the surface reaction CH(ads) + O(ads) → OH(ads) + C(ads) on Ru(10-11) was studied in harmonic transition-state theory on optB88-vdW//rev-vdW-DF2 (remark: the same calculation in rev-vdW-DF2 missed its lab check on barriers), where its log10 of the forward rate constant in s⁻¹ (200 °C, per site at unit coverages) equals -5.9, its log10 of the forward rate constant in s⁻¹ (300 °C, per site at unit coverages) equals -2.5, its log10 of the forward rate constant in s⁻¹ (400 °C, per site at unit coverages) equals -0.1 and its log10 of the backward rate constant in s⁻¹ (300 °C, per site at unit coverages) equals 1.9.